Computed values

single Ir adatom on α-cristobalite SiO2(101) with 2.4 OSiMe3 and 2.4 OH per nm², no reaction with the surface; DFT-PBEsol (remark: the same calculation in r2SCAN+rVV10 missed its lab check; may include a change of the surface itself; an atom lies within the surface; rests on an intact structure that is metastable against reacting with the surface); binding energy relative to the free atom (positive = bound): 2.61 eV
one Cu atom adsorbed on O-covered TiN(111) (1 ML O at the positions of the next N plane), no reaction with the surface; DFT-PBEsol (remark: the same calculation in r2SCAN+rVV10 missed its lab check; an idealized termination); binding energy relative to the free atom (positive = bound): 2.01 eV
lone tungsten adatom on monolayer WS2, no reaction with the surface; DFT-PBEsol (remark: the same calculation in r2SCAN+rVV10 missed its lab check); binding energy relative to the free atom (positive = bound): 1.87 eV
single Ru adatom on clean Si(100)-p(2×2) with buckled dimers, with any surface reaction taken into account; DFT-PBEsol (remark: the same calculation in r2SCAN+rVV10 missed its lab check; it reacts with the surface, and a lower structure may well be missing); binding energy relative to the free atom (positive = bound): 6.11 eV
a single Ti adatom on Cu(100), unreacted with the surface; r²SCAN+rVV10 (remark: this method missed its lab check); binding energy relative to the free atom (positive = bound): 3.45 eV
adsorbed Ir monomer on the clean (0001) surface of beta-Si3N4, no reaction with the surface; r²SCAN+rVV10 (remark: this method missed its lab check; the surface is metastable, as it has a lower form); binding energy relative to the free atom (positive = bound): 6.01 eV
a single In adatom on graphene, unreacted with the surface; r²SCAN+rVV10 (remark: this method missed its lab check); binding energy relative to the free atom (positive = bound): 0.86 eV
single Ag atom adsorbed on Co(0001), no reaction with the surface; r²SCAN+rVV10 (remark: this method missed its lab check); binding energy relative to the free atom (positive = bound): 2.83 eV